Task: estimate the DFT-LDA result for a Mg5Pb(10-10) slab (P-62m) (d_slab = 14.5 Å) (remark: doubtful).
Answer: mean density of states in a window of roughly ±0.2 eV centred on E_F 0.459 states/eV per atom